Simulation summary

crystal, symmetry, method, remark, ΔE_f [eV per atom]
Sn2As2Te5, P-3m1, r2SCAN+rVV10, -, -0.10
ordered ZnGe0.5Si0.5N2, I-4, r2SCAN+D3(BJ)-ATM, -, -0.68
Lu2NiZn, Amm2, DFT-PBEsol, -, -0.36
PtNiSi2, P4mm, SevenNet-l3i5 (machine-learned potential), doubtful: it relaxed to a cell whose proportions differ from the given one's by over 8%, -0.50
Y4Te3S4, C2/m, LAK, doubtful: it includes the strain energy of another functional's geometry, -1.95
CSi5, I-4m2, DFT (LDA), doubtful: it includes the strain energy of another functional's geometry, 0.24
SiC2As4, Pn-3m, DFT-r2SCAN, -, 1.72
PtGe2, Fm-3m, DFT-HSE06, -, -0.37